{"compound": "Si", "space_group": "Fd-3m, cubic", "system": "ordered alloy with Sn substituting for 1 of 32 Si atoms, I-43m Si31Sn simulation cell, zero net charge", "method": "DFT-r2SCAN", "remark": "good to about 1 Å³", "volume change per Sn atom (from the pure host) [Å³]": 12.0}